Calculated properties

According to r²SCAN, averaged at 300 K, barium bismuth tantalate (space group I4/mmm, No. 139) has a mean hole effective mass mh* of 2.79 mₑ.